According to PBE+D3, the (11-20) surface of delafossite CuInO2 in R-3m (10.1 Å film) has an E$_{vac}$ − E$_{VBM}$ of 4.57 eV.
At the HSE06 level, a (11$\bar{2}$0)-oriented CsRbClI surface in R3m (film 7.7 angstroms in thickness) shows an E$_{vac}$ − E$_{VBM}$ of 5.76 eV.
According to HSEsol, a (100)-oriented TiWO$_5$ surface in Pmn2$_1$ (film 7.6 angstroms in thickness) has an E$_{vac}$ − E$_{VBM}$ of 8.09 eV.
At the PBEsol level, a (010) film of Cd2SnO4 (about 10 Å thick, with Ge for the outermost Cd) shows an E$_{vac}$ − E$_{VBM}$ of 6.02 eV.
According to PBE, the (11-20) surface of InYAl2N4 in P3m1 (8.5 Å film) has an E$_{vac}$ − E$_{VBM}$ of 4.36 eV.
At the r2SCAN+D3(BJ) level, a sheet of Janus SnSSe in P3m1 (2 layers) (remark: doubtful) shows an E$_{vac}$ − E$_{VBM}$ of 6.17 eV.
At the PBE+D3(BJ) level, a sheet of InGaSSe in P3m1 (thickness of 2 layers) (remark: doubtful) shows an E$_{vac}$ − E$_{VBM}$ of 5.46 eV.
At the WC level, the (100) surface of MgCd2S3 in Pmn21 (8.2 Å film) shows an E$_{vac}$ − E$_{VBM}$ of 6.19 eV.